- O vacancy near the amorphous SiO2/amorphous InGaZnO4 interface, at a depth of 1.2 Å in amorphous InGaZnO4 from interface 2: HISS (remark: one site in one model; a metastable level in HSE06; the glass itself may hold the carrier; includes a wider rearrangement of the stack; a lower structure may be missing; the same calculation in HSE06 missed its lab check) (+2/+1) charge transition level above the VBM of amorphous InGaZnO4 3.08 eV
- polar orthorhombic (Pca21) HfO2 with Y on 3.12% of the cation sites and Nb on 3.12% of the cation sites, stress-free, one quasi-random Hf30YNbO64 cell, uniform polarization reversal with oxygen crossing the cation planes, through Pbcm: r²SCAN+rVV10 (remark: not checked against measurements) ferroelectric switching barrier 162.5 meV per formula unit, E_reversed − E_initial (dopants fixed in place) 0.4 meV per formula unit, switched charge density along c divided by two (P_s) 68.0 μC/cm2
- the gas-phase dissociation Ir(hfac)(CO)2⁺ → Ir(hfac)(CO)⁺ + CO, hfac: hexafluoroacetylacetonato: ωB97M-V//ωB97X-D3(BJ) (remark: not checked against measurements; far from the other functionals) ΔE_diss(0 K) 2.39 eV
- RuHOF3* on Ru(0001): optB88-vdW//rev-vdW-DF2 (remark: the same calculation in rev-vdW-DF2 missed its lab check) formation energy referenced to solid Ru and gas-phase HF, H2O and H2 -0.42 eV